Interstitial Cu next to a substitutional Sn impurity at the Hf site in monoclinic hafnium oxide (P2$_{1}$/c, no. 14) (charge +2, spin 1/2, about C1 symmetry, nucleus: O with 1 Cu at 1.91 Å, 2 Hf at 2.15 to 2.21 Å and 1 Sn at 2.17 Å, 1.91 Å from the atom with the most spin) was studied in HSE06 hybrid DFT (remark: the sign means little, as η is near 1), where its eQV_zz/h at the ¹⁷O nucleus equals -3.28 MHz and its EFG asymmetry parameter η equals 0.95.